[r2SCAN+rVV10] AlN(0001), with three F for every four top Al atoms, surface F atom (bonded to Al; 0.1 Å below the adsorbate-free surface's top heavy atom; one of 5 alike) beside intact adsorbed HNMe2, coverage 1.00 per nm² (remark: the slab has an unscreened polarization field; a bond of the surface opens): F-Al bond distance = 1.66 angstrom
[RPBE at r2SCAN's lattice] α-alumina (R-3c, rhombohedral), F at the O position (FO), charge -1, C1 symmetry: defect bond length d_F-Al (shortest) = 1.763 angstrom